Simulation summary

* Ca-terminated CrB-type CaSi(010) with a flat, clean surface, cut with its top layer 0.75 Å above the next (Si) layer, primitive surface cell: r²SCAN change in the topmost interlayer distance, relative to its unrelaxed value -12.2 %
* Pmmn Cu3Al(100) with a flat, clean surface, 92 Å² surface cell, with the a axis shorter than b: r²SCAN change in the topmost interlayer distance, relative to its unrelaxed value 0.6 %